formula & symmetry & system & theory & remark & result \\
\hline
rubidium yttrium chromium oxide RbYCr2O6 & P4/mmm, tetragonal & -3.6% uniaxial strain along [100] & LDA & doubtful: it includes the strain energy of another functional's geometry & total energy per atom referenced to zero strain -1.405 meV atom⁻¹ \\
Ag2InSn intermetallic & P4/mmm, tetragonal & +2% biaxial strain in the (001) plane & GGA-PBEsol & doubtful & total energy per atom referenced to zero strain 5.475 meV atom⁻¹ \\
Ta3WS8 & Imm2 & +2.4% biaxial strain in the (010) plane, other dimensions held & LDA & - & total energy per atom referenced to zero strain 18.21 meV atom⁻¹; mean biaxial stress (tension positive) 6.588 GPa \\
demicheleite-(Cl) (BiSCl) & Pnma & +1.5% biaxial strain in the (001) plane & PET-OMat-S+D3(BJ) (machine-learned potential) & - & total energy per atom referenced to zero strain 1.165 meV atom⁻¹; mean biaxial stress (tension positive) 0.475 GPa \\